We ran LDA on single-layer AlGaSSe2 with the α-In2Se3 structure, layer sequence Se–Al–S–Ga–Se from the bottom (AbCaB phase, octahedral–octahedral, middle anion central, in-plane lattice held at the polar value, zero at the polar form with the fourfold cation beneath) (remark: not checked against measurements) and found that its energy relative to the polar form is 202.08 meV per 5-atom cell.

When the reaction Co(CH3)* + F* + CH4(g) → Co(CH3)2* + HF(g) at a top Co atom (originally bonded to 5 F) on CoF2(110) facet (in-plane supercell area: 1.25 nm2) is calculated with r²SCAN+rVV10 (remark: not checked against measurements), the reaction energy of the ligand's uptake is 2.85 eV.

We ran rev-vdW-DF2 on Al(N(CH3)2)2(acac) adsorbed on Al/Cu-terminated η2-CuAl(001) (axes b < c < a) (acac: acetylacetonate) and found that its shortest bond from adsorbate Al to surface Al is 2.96 Å, its shortest bond from adsorbate O to surface Al is 1.81 Å, its shortest bond from adsorbate C to surface Al is 2.15 Å, its shortest bond from adsorbate N to surface Al is 1.97 Å, its longest C-C bond length within the adsorbate is 1.52 Å and its longest Al-O bond length within the adsorbate is 1.93 Å.

When a random distribution of cobalt vacancies in Co2Si [Pnma] (defect site fraction 6.2/100 overall, 9% on Co sites, spin-polarized with FM initial guess) is calculated with GGA-PBEsol, the shortest distance from Si to the nearest Si is 2.68 Å, the shortest distance from Si to the nearest Co is 2.19 Å and the shortest distance from Co to the nearest Co is 2.38 Å.

When a Si atom (in Cl5Si2; bonded to 3 Cl and Si) of reacted Si2Cl6 (split into Cl5Si2 (on Cu) and Cl (on Cu)) on adsorbate-free Cu(100) (adsorption density 0.99 nm⁻²) is calculated with r²SCAN+rVV10 (remark: other products may be lower), the shortest bond length Si-Cl is 2.04 Å, the longest bond length Si-Cl is 2.09 Å, the bond length Si-Si is 2.38 Å and the height above the adsorbate-free surface's top heavy atom is 3.1 Å.

We ran TASK on r²SCAN geometries on the P63mc phase of ZnO incorporating 1.2×10²¹ V atoms per cm³ in place of 2.78% of its Zn atoms (periodic dopants in the neutral charge state, lattice vectors of the r2SCAN-relaxed undoped host, spin-orbit effects omitted) (remark: not checked against measurements) and found that its dopant scattering potential for electrons (rms matrix element times cell volume, between states 0.60 Å⁻¹ apart and 1.05 eV from the band edge) is 30 eV Å³.

We ran RPBE on r²SCAN+rVV10 geometries on the short-circuited CoSi2/o-Hf0.5Zr0.5O2/CoSi2 heterostructure (polar Pca2_1 phase, Si-terminated electrodes, all layers (001)-oriented) (8 cation planes thick, ordered alloy, fluorite-type CoSi2 strained to fit the film, abrupt single-domain model, polarization counted from cubic fluorite, with 1/2 N added for each outermost cation at its top interface, polarized toward the top interface) (remark: not checked against measurements; the electrode is strained by up to 5.1%; includes any change in the interface's reconstruction) and found that its energy change from the stoichiometric interface (relative to N2 at 0 K, uncorrected) is -0.31 eV per N added.

We ran r²SCAN molecular dynamics on one impact of a neutral 25 eV Ar atom on β-Si3N4(0001) with 6.0 NH2 and 6.0 NH per nm² (incident along the normal, aimed at a point 0.1 Å from the highest Si atom, on a line that passes 0.52 Å from H 0.9 Å above the top and 0.98 Å from N at the top, slab at 0 K, depths below the host's highest atom, negative above it) (remark: one trajectory, not a mean) and found that its gain in potential energy (at 203.9 fs) is 7.90 eV.

We ran r²SCAN on an O atom (bonded to 2 In, 1 Ga and 1 Zn; 3.97 Å from the defect) at interstitial H (charge -1; as a hydroxyl; nearest metals In at 2.6 Å, In at 2.6 Å, Ga at 2.7 Å, In at 2.7 Å and Ga at 3.0 Å) in amorphous indium gallium zinc oxide with an atomic ratio of In:Ga:Zn = 3:2:1 (remark: such values missed their lab check; a learned potential made the glass; it may ionize in a larger cell; metals trap two of the electrons, and in HSE06 such forms are almost never as stable as charge +1; the sign means little, as η is near 1) and found that its quadrupole coupling C_Q of ¹⁷O is -3.33 MHz and its field-gradient asymmetry η is 0.93.

We ran collision-limit rate theory on ωB97M-V//ωB97X-D3(BJ) on the bimolecular gas-phase exchange TiH2Cl2 + AlH3 → TiH3Cl + AlH2Cl (remark: not checked against measurements; no saddle was found, and the real rate may be far lower; the pair may be trapped as a complex) and found that its log10 of an upper bound on the reaction probability per collision (100 °C, high-pressure limit) is -5.1, its log10 of an upper bound on the reaction probability per collision (200 °C, high-pressure limit) is -3.9, its log10 of an upper bound on the reaction probability per collision (300 °C, high-pressure limit) is -3.1 and its log10 of an upper bound on the reaction probability per collision (400 °C, high-pressure limit) is -2.6.

We ran r²SCAN on r²SCAN+rVV10 geometries on a surface Ta atom (bonded to 10 Ta, and to O and C of the adsorbate; 0.1 Å above the adsorbate-free surface's top heavy atom; one of 5 alike) beside the adsorbed product of the step W(CO)5* → W(CO)4* + CO* (earlier: W(CO)6 dissociates at its bond to CO) on adsorbate-free Ta(110) (adsorption density 0.81 nm⁻²) (remark: the product may have lower forms) and found that its Bader charge of Ta (ground state) is 0.33 e, its Bader charge of Ta (with the core hole, counting its charge) is -0.41 e and its range of the initial-state Ta 4f7/2 shifts over the like atoms (highest less lowest) is 0.25 eV.

We ran HSE06 on a Mn dopant on a B site (Mn_{B}) in c-BN (charge +1, spin 1/2, about D2d symmetry, nucleus: B with 4 N at 1.54 to 1.57 Å, 2.62 Å from the atom with the most spin, mean of 8 alike) and found that its quadrupole coupling eQVzz/h of ¹¹B is -0.38 MHz, its field-gradient asymmetry η is 0.87, its net spin on the atom (in its Voronoi cell) is 0.003 electrons, its net s spin on the atom (in its PAW sphere) is 0.001 electrons and its net p spin on the atom (in its PAW sphere) is 0.002 electrons.

When a Zn atom (bonded to 4 O; 3.13 Å from the defect) at an O vacancy holding one H (charge +1; as H on metal; the missing O was bonded to 2 Ga and 1 Zn; nearest metals Ga at 1.8 Å, Ga at 1.8 Å, Zn at 2.6 Å, Zn at 3.2 Å and Ga at 3.4 Å) in amorphous In-Ga-Zn oxide (In:Ga:Zn = 1:3:6) is calculated with r²SCAN (remark: such values missed their lab check; a learned potential made the glass), the quadrupole coupling C_Q of ⁶⁷Zn is -27.5 MHz and the field-gradient asymmetry η is 0.85.

We ran PBEsol on rescaled r²SCAN geometries on a freestanding 2.97-nm-thick (110)-oriented thin film of AuAl2 [Fm-3m] (14 atomic layers thick, [001] transport direction, T = 300 K) (remark: not checked against measurements) and found that its ballistic conductance per width (Fermi level shifted by -0.2 eV) is 24.2 G₀/nm, its ballistic conductance per width (Fermi level shifted by -0.1 eV) is 24.3 G₀/nm, its ballistic conductance per width (Fermi level shifted by +0.1 eV) is 22.6 G₀/nm and its ballistic conductance per width (Fermi level shifted by +0.2 eV) is 21.6 G₀/nm.

When an O atom (bonded to 2 In and 2 Zn; 2.92 Å from the defect) at an O vacancy holding one H (charge +1; as H on metal; the missing O was bonded to 3 In and 1 Zn; nearest metals Zn at 2.0 Å, In at 2.3 Å, In at 2.4 Å, In at 2.8 Å and In at 2.8 Å) in amorphous In-Ga-Zn oxide (In:Ga:Zn = 5:1:6) is calculated with r²SCAN (remark: such values missed their lab check; a learned potential made the glass; the sign means little, as η is near 1), the quadrupole coupling C_Q of ¹⁷O is 2.26 MHz and the field-gradient asymmetry η is 0.91.

We ran r²SCAN ΔSCF on a Ga atom (with a share of the trapped electrons; neighbours O at 1.94, 1.95, 1.99 and 2.14 Å; nearest metal Ga at 2.44 Å; 1.71 Å from the defect) at an O vacancy with one H 3.0 Å away (charge -1; as H on metal; the missing O was bonded to 3 Ga; the metals nearest to the vacant site are Ga at 1.4 Å, Ga at 1.7 Å, Ga at 2.2 Å, Ga at 3.5 Å and Ga at 3.5 Å) in a-InGaO (In:Ga = 1:5) (remark: not checked against measurements; a learned potential made the glass; metals trap two of the electrons, and in HSE06 such forms are almost never as stable as charge +1; includes a lasting rearrangement of the glass; without the cell's charged background, about 0.2 eV higher per unit of positive charge) and found that its core-level Ga 2p binding-energy shift (relative to its element's mean in the defect-free film) is -0.53 eV.

When a Re dopant on an Al site (Re_{Al}) in normal spinel MgAl2O4 is calculated with r²SCAN with HSE06 band edges, the zero phonon line (hole capture at charge 0) is 4.64 eV, the relaxation energy (hole capture at charge 0) is 1.17 eV, the mean phonon energy (hole capture at charge 0) is 82 meV, the lower bound on the Huang Rhys factor (hole capture at charge 0) is 14.3, the classical barrier to nonradiative capture (hole capture at charge 0) is 2.58 eV and the emission width at 300 K (hole capture at charge 0) is 0.76 eV.

When vanadium (V, which isn't a vacancy) on Zr's site in monoclinic ZrO2 [P21/c] (net spin 1 μB at charge +2 and 0 μB at charge +1) is calculated with DD-r²SCAN (remark: the same atoms are lower as another defect; the host also self-traps holes; such values missed their lab check), the vertical photoionization energy (hole release from charge +2) is 2.15 eV.

We ran r²SCAN on an In atom (bonded to 6 O at 2.04 to 2.44 Å) in amorphous In-Ga-Zn oxide (In:Ga:Zn = 2:3:1) (defect-free, quenched sample 8) (remark: such values missed their lab check, which had only other elements; a learned potential made the glass) and found that its quadrupole coupling C_Q of ¹¹⁵In is -130 MHz and its field-gradient asymmetry η is 0.53.

When a single Pt adatom on monolayer MoSe2 is calculated with GGA-PBEsol (remark: the same calculation in r2SCAN+rVV10 missed its lab check on barriers), the hopping diffusion barrier in the easiest direction is 0.695 eV.

We ran LDA on r²SCAN+rVV10 geometries on a short-circuited RuO2(100)/Hf0.5Zr0.5O2(001)/RuO2(100) capacitor with a polar Pca2_1 film and O-terminated electrodes (8 cation planes thick, ordered alloy, rutile RuO2 strained to fit the film, abrupt single-domain model, polarization counted from cubic fluorite, with 1/2 O removed and 1/2 N added for each outermost cation at its top interface, polarized toward the top interface) (remark: not checked against measurements; an electrode reconstructed; the film became distorted at an interface; sensitive to spin in the reference capacitor; the reference film became distorted at an interface) and found that its shift of the top interface's electron barrier from the stoichiometric interface's is -0.14 eV.

We ran r²SCAN on the V_N + 2F defect close to the interface of SiO2 on the polar faces of GaN (d = 1.3 Å into GaN, interface 1: Ga-polar GaN(0001)/SiO2) (remark: one site in one model; the defect moves or rebonds away from this site; includes a wider rearrangement of the stack; a lower state of another sort isn't counted; its rebonding leaves an atom further out short of a bond; not checked against measurements) and found that its passivation reaction energy (negative if exothermic) exchanging atoms with F2 molecules (Fermi level at mid-gap of GaN) is -7.64 eV and its passivation reaction energy (negative if exothermic) from 2 HF, releasing H2 (Fermi level at mid-gap of GaN) is -2.00 eV.

We ran r²SCAN-D4//ωB97X-D3(BJ) on the product complex of the gas-phase protolysis MoH2(EtCp)2 + N2H4 → MoH2(NH2NH)(EtCp) + EtCpH (singlet; EtCpH: 1-ethylcyclopentadiene) (remark: not checked against measurements) and found that its enthalpy at 298 K relative to the separated reactants is 62.6 kJ/mol.

We ran DD-RSH-CAM on interstitial Au (Au_{i}) in ordered Sc0.125Al0.875N [Cm] (atomically ordered alloy) (remark: a lower state may be missing; spin-orbit coupling matters here, and is left out; less sure for a partly filled d or f shell; a charge may not be stable; the carriers may be the host's own; this method missed its lab check) and found that its transition level above valence band (+4/+3) is 0.09 eV and its transition level below conduction band (+4/+3) is 5.91 eV.

We ran transition-state theory on r²SCAN+rVV10 on the reaction O-H* + O-SnMe3* → (O)2SnMe2* + CH4 (later ligand exchange; following O-H* + SnMe4 → O-SnMe3* + CH4; the grafted Sn is bonded to one O of the surface) on OH-covered a-SiO2 with 4.1 OH sites per nm² (computational cell spanning 1.45 nm^2) (remark: this method missed its lab check on barriers; may be largely strain; one patch of a glass that a learned potential made) and found that its log10 of the rate constant of crossing the barrier in s⁻¹ (100 °C) is -5.5, its log10 of the rate constant of crossing the barrier in s⁻¹ (200 °C) is -2.0, its log10 of the rate constant of crossing the barrier in s⁻¹ (300 °C) is 0.3 and its log10 of the rate constant of crossing the barrier in s⁻¹ (400 °C) is 1.9.

We ran DD-PBE0 on HSE06 geometries on a pair made of a F dopant on a N site and a Cd dopant on a Ga site (F_{N}–Cd_{Ga}) in hexagonal GaN (charge 0, spin 1/2, about C1 symmetry, nucleus: N with 3 Ga at 1.89 to 1.91 Å and 1 Cd at 2.16 Å, 3.82 Å from the atom with the most spin) (remark: this charge is never the stable one) and found that its isotropic ¹⁴N hyperfine coupling a is 12.5 MHz, its axial ¹⁴N hyperfine coupling b (A∥ = a + 2b) is 1.74 MHz, its quadrupole coupling eQVzz/h of ¹⁴N is -0.81 MHz and its net spin on the atom (in its Voronoi cell) is 0.036 electrons.

We ran PBEsol ΔSCF on r²SCAN+rVV10 geometries on a C atom (bonded to H and 2 C, and to Mo of the surface; C-C 1.43 to 1.46 Å, C-surface Mo 2.25 Å; one of 2 alike) of intact adsorbed benzotriazole on adsorbate-free Mo(110) (adsorption density 0.89 nm⁻²) (remark: not checked against measurements) and found that its core-level C 1s binding-energy shift (relative to C bonded to H and 2 C in gaseous benzotriazole, a mean over 2 such atoms, after adding the adsorbate-free surface's work function) is -1.72 eV.

We ran LAK on r²SCAN geometries on an In atom (bonded to 5 O; to 6 O without the defect; 2.88 Å from the defect) at an O vacancy (charge +2; the missing O was bonded to 2 In and 2 Zn; nearest metals Zn at 2.2 Å, Zn at 2.2 Å, Ga at 2.7 Å, In at 2.8 Å and In at 2.9 Å) in amorphous indium gallium zinc oxide with an atomic ratio of In:Ga:Zn = 1:1:4 (remark: such values missed their lab check, which had only other elements; a learned potential made the glass) and found that its quadrupole coupling C_Q of ¹¹⁵In is 219 MHz.

When a Rh dopant on a Hf site (Rh_{Hf}) in monoclinic HfO2 [P2_1/c] (charge -2, spin 1/2, about C1 symmetry, nucleus: O with 2 Hf at 2.00 to 2.09 Å and 1 Rh at 2.12 Å, 2.12 Å from the atom with the most spin) is calculated with HSE06, the net p spin on the atom (in its PAW sphere) is 0.007 electrons.

We ran r²SCAN on a Zn atom (neighbours O at 1.97, 1.97, 2.03 and 2.07 Å; nearest metal Ga at 2.78 Å; 2.9 Å from the defect) at interstitial H (charge +1; as a hydroxyl; nearest metals Ga at 2.5 Å, Ga at 2.5 Å, Zn at 2.9 Å, In at 3.0 Å and In at 3.9 Å) in amorphous In-Ga-Zn oxide (In:Ga:Zn = 1:2:1) (remark: such values missed their lab check; a learned potential made the glass) and found that its quadrupole coupling C_Q of ⁶⁷Zn is -20.4 MHz and its field-gradient asymmetry η is 0.84.

We ran r²SCAN molecular dynamics on the recoil ejection of ZnCl from the surface of OH-bearing amorphous InGaZnO4 in reconstructed form, with HCl added at 3.4 per nm² (surface-normal impulse toward the vacuum on all of ZnCl, linked to the slab by 2 Zn–O bonds, its Zn located 1.08 Å below the uppermost atom, 1.16 nm² cell at 0 K) (remark: not checked against measurements; a learned potential made the glass) and found that its outward kinetic energy left to the ZnCl(OH) once it has escaped (estimated after a recoil of 5.585 eV) is 0.56 eV and its outward kinetic energy left to the ZnCl(OH) once it has escaped (estimated after a recoil of 8.916 eV) is 3.57 eV.

We ran r²SCAN+rVV10 with HSE06 band edges on an Er dopant on a Mo site (Er_{Mo}) in rhombohedral MoS2 (at the chemical-potential limit giving the lowest formation energy, Δμ(Er) = -5.88 eV, Δμ(Mo) = -2.91 eV (elemental references)) (remark: the guest's 4f shell is frozen; not checked against measurements) and found that its formation energy with Fermi level at valence band top (charge -1) is 3.92 eV, its formation energy with Fermi level at valence band top (charge -2) is 4.74 eV and its formation energy with Fermi level in mid gap is 3.20 eV.